According to transition-state theory on optB88-vdW//r2SCAN+rVV10, the reaction HfCl4 → HfCl3* + Cl* at a full inhibitor layer of pinacolborane (bound by HBpin + H* → BC6H12O2* + H2; 3.3 per nm²) on OH-terminated amorphous HfO2 (6.7 OH nm⁻²) (in-plane cell area 1.19 nm², pressure of the gas 10 Pa) (remark: not checked against measurements; from a constrained structure, not a true saddle; one patch of a glass that a learned potential made; the final products' energy is unknown; the top may be a constrained point on the way into the layer; with estimated vibrations) has a log10 of net reaction events per site per second at 150 °C, disregarding competing reactions of -34.0, a log10 of net reaction events per site per second at 250 °C, disregarding competing reactions of -27.7 and a log10 of net reaction events per site per second at 350 °C, disregarding competing reactions of -23.5.